{"compound": "InGa3S4", "space_group": "P3m1", "system": "on the lattice of InGa3Se4", "method": "PBE+D3", "electron effective mass m* [m_0]": 0.17}
{"compound": "monoclinic LiPSe2", "space_group": "Cc, monoclinic", "system": "lattice fixed to that of LiAsSe2", "method": "r2SCAN", "remark": "doubtful", "electron effective mass m* [m_0]": 0.39}
{"compound": "MgScGaO4", "space_group": "R3m", "system": "+3% biaxial strain in the (0001) plane", "method": "r2SCAN", "electron effective mass m* [m_0]": 0.43}
{"compound": "trigonal SnSi5C6", "space_group": "P3m1, trigonal", "system": "(0001) in-plane biaxial strain of +2.25%, no out-of-plane cell relaxation", "method": "PBE+D3", "electron effective mass m* [m_0]": 0.38}